Computed values

DFT (r2SCAN) gives the (10-11) Y2Pd6B surface in R-3m, rhombohedral (film thickness 9.7 Å) a work function of 4.43 eV.